DFT results

With PET-OMat, anharmonic (SCPH), on a structure that the potential relaxed and DFT didn't, we obtain for MnFeO₂ (space group I-42d) (temperature: 300) a lowest static frequency in the superlattice at 300 K by SCPH in a learned potential of 25 cm⁻¹, a static frequency of the softest mode that doubles the cell at 300 K by SCPH in a learned potential of 51 cm⁻¹, a static frequency of the lowest optical mode at Γ, if it's polar, at 300 K by SCPH in a learned potential of 85 cm⁻¹, an anharmonicity σ, with zero-point motion, at 300 K by SCPH in a learned potential of 0.45, a vibrational free energy at 300 K by SCPH in a learned potential of 5.2 meV per atom and a temperature from which it is stable by SCPH in a learned potential of 0.0 K.
With PET-MAD, anharmonic (SCPH), on a structure that the potential relaxed and DFT didn't, we obtain for TiTa₄B₁₀ (space group P6/mmm) (temperature: 300) a lowest static frequency in the superlattice at 300 K by SCPH in a learned potential of 82 cm⁻¹, a static frequency of the softest mode that doubles the cell at 300 K by SCPH in a learned potential of 135 cm⁻¹, an anharmonicity σ, with zero-point motion, at 300 K by SCPH in a learned potential of 0.18, a vibrational free energy at 300 K by SCPH in a learned potential of 70.0 meV per atom, a temperature from which it is stable by SCPH in a learned potential of 0.0 K and an anharmonicity σ, without zero-point motion, at 300 K by SCPH in a learned potential of 0.14.
With PET-OMAD, anharmonic (SCPH), on a structure that the potential relaxed and DFT didn't, we obtain for KSr₃Hf₂Nb₂O₁₂ (space group P-4m2) (temperature: 300) a lowest static frequency in the superlattice at 300 K by SCPH in a learned potential of -37 cm⁻¹, a static frequency of the softest mode that doubles the cell at 300 K by SCPH in a learned potential of -36 cm⁻¹, an anharmonicity σ, with zero-point motion, at 300 K by SCPH in a learned potential of 0.27, a temperature from which it is stable by SCPH in a learned potential of 580 K and an anharmonicity σ, without zero-point motion, at 300 K by SCPH in a learned potential of 0.28.
With PET-MAD, anharmonic (SCPH), on a structure that the potential relaxed and DFT didn't, we obtain for BeZn8As6 (space group Cmm2) (temperature: 300) a lowest static frequency in the superlattice at 300 K by SCPH in a learned potential of 28 cm⁻¹, a static frequency of the softest mode that doubles the cell at 300 K by SCPH in a learned potential of 28 cm⁻¹, an anharmonicity σ, with zero-point motion, at 300 K by SCPH in a learned potential of 0.31, a vibrational free energy at 300 K by SCPH in a learned potential of -31.1 meV per atom, a temperature from which it is stable by SCPH in a learned potential of 0.0 K and an anharmonicity σ, without zero-point motion, at 300 K by SCPH in a learned potential of 0.31.
Calculations on ordered Hf₀.₂₅Ti₀.₇₅ (space group P6₃/mmc) (temperature: 300) with PET-OMAD, anharmonic (SCPH), on a structure that the potential relaxed and DFT didn't yield a lowest static frequency in the superlattice at 300 K by SCPH in a learned potential of 35 cm⁻¹, a static frequency of the softest mode that doubles the cell at 300 K by SCPH in a learned potential of 43 cm⁻¹, an anharmonicity σ, with zero-point motion, at 300 K by SCPH in a learned potential of 0.26, a vibrational free energy at 300 K by SCPH in a learned potential of -26.4 meV per atom, a temperature from which it is stable by SCPH in a learned potential of 0.0 K and an anharmonicity σ, without zero-point motion, at 300 K by SCPH in a learned potential of 0.26.
Calculations on Ca₂Cu₉Au (space group Immm) (temperature: 300) with PET-MAD, anharmonic (SCPH), on a structure that the potential relaxed and DFT didn't yield a lowest static frequency in the superlattice at 300 K by SCPH in a learned potential of 46 cm⁻¹, a static frequency of the softest mode that doubles the cell at 300 K by SCPH in a learned potential of 54 cm⁻¹, an anharmonicity σ, with zero-point motion, at 300 K by SCPH in a learned potential of 0.24, a vibrational free energy at 300 K by SCPH in a learned potential of -28.2 meV per atom, a temperature from which it is stable by SCPH in a learned potential of 0.0 K and an anharmonicity σ, without zero-point motion, at 300 K by SCPH in a learned potential of 0.24.